| compound | space group | case | theory | remark | result | measured |
|---|---|---|---|---|---|---|
| hP12-tungsten diboride | - | -2.4% isotropic strain within the (10-10) plane | PBE | - | DOS within ~0.4 eV of E_F 0.260 states/eV per atom; E_strain 26.74 meV atom⁻¹; mean in-plane normal stress in the tension-positive convention -19.72 GPa | - |
| Ge2Si4C | No. 8 | -1% isotropic strain within the (010) plane | LDA | - | DOS within ~0.4 eV of E_F 0.070 states/eV per atom; E_strain 2.628 meV atom⁻¹; mean in-plane normal stress in the tension-positive convention -2.512 GPa | - |
| NbTiO4 | No. 31 | - | r2SCAN+rVV10 | doubtful | DOS within ~0.4 eV of E_F 0.387 states/eV per atom | - |
| Hf3CN2 | No. 11 | - | r2SCAN | - | DOS within ~0.4 eV of E_F 0.242 states/eV per atom | - |
| HfTiSiGe | Pm | - | LDA | - | DOS within ~0.4 eV of E_F 0.526 states/eV per atom | - |
| MnPd | Pm-3m | - | LDA | - | DOS within ~0.4 eV of E_F 0.657 states/eV per atom; maximum site-projected spin moment 3.504 μ_B | MnPd (CuAuI type, P4/mmm): ordered moment = 4.4 μB (for Mn, 298 K, neutron diffraction) |
| Hf4Zr2C3N3 | Cm | +2.4% biaxial strain in the (010) plane | r2SCAN | - | DOS within ~0.4 eV of E_F 0.222 states/eV per atom; E_strain 23.47 meV atom⁻¹; mean in-plane normal stress in the tension-positive convention 12.24 GPa | - |
| Au2AgAl | No. 187 | at 0.5 gigapascals | LDA | - | DOS within ~0.4 eV of E_F 0.324 states/eV per atom | - |
| TaCu5 | P6322 | - | PBEsol | doubtful: the average over energy may be far from the value at the Fermi level itself, and can even change the other way | DOS within ~0.4 eV of E_F 0.552 states/eV per atom | - |
| HfTi2W3N6 | No. 156 | - | PBE | - | DOS within ~0.4 eV of E_F 0.376 states/eV per atom | - |
| SrYCoO4 | No. 65 | ordered Amm2 structure with 67% unlike-atom pairs | PBEsol | doubtful | DOS within ~0.4 eV of E_F 0.358 states/eV per atom; spin polarisation near the Fermi level -16.14 %; maximum site-projected spin moment 0.225 μ_B | - |
| Ge3Ta5C5Sn3 | No. 156 | at 2 gigapascals | rev-vdW-DF2 | - | DOS within ~0.4 eV of E_F 0.532 states/eV per atom | - |
| T2-V5B2Si | - | -2% isotropic strain within the (001) plane | PBEsol | - | DOS within ~0.4 eV of E_F 0.457 states/eV per atom; E_strain 15.64 meV atom⁻¹; mean in-plane normal stress in the tension-positive convention -11.57 GPa | - |
| Nb2WMoS8 | No. 25 | - | rev-vdW-DF2 | - | DOS within ~0.4 eV of E_F 0.388 states/eV per atom | - |
| Pt6Li6Zn2SnGe | No. 42 | - | PBE | - | DOS within ~0.4 eV of E_F 0.392 states/eV per atom | - |
| Fe2Co3Ni3 | No. 26 | shear strain of +3.6% between the [001] and [010] directions | PBEsol | - | DOS within ~0.4 eV of E_F 0.924 states/eV per atom; spin polarisation near the Fermi level -42.74 %; maximum site-projected spin moment 2.650 μ_B; E_strain 2.617 meV atom⁻¹; τ 2.150 GPa | - |